DFT results

According to DFT (r2SCAN), ZGP (P-4m2) has a minimum Zn–P interatomic distance of 2.34 Å and a minimum Ge–P interatomic distance of 2.35 Å.
According to DFT (r2SCAN), Ca2AgSbO6 (P21/m) has a minimum Sb–O interatomic distance of 1.94 Å, a minimum Ag–O interatomic distance of 2.00 Å and a minimum Ca–O interatomic distance of 2.29 Å.